DFT results

Ti3Nb2CN4 [No. 107], neutral vacant Ti site (VTi) (site 3 of 3), 50-atom cell, from the pure elements
functional: PET-OMat-S (machine-learned potential)
E_form: 2.59 eV